Zn<sub>2</sub>HgCdS<sub>4</sub> [P3m1], (11-20) surface plane, 9.8 Å film / HSE06@PBE / calculated smallest direct gap 2.556 eV
TaTiC [R3m], (11-20) surface plane, 6.2 Å film / DFT-PBE / work function 2.9 eV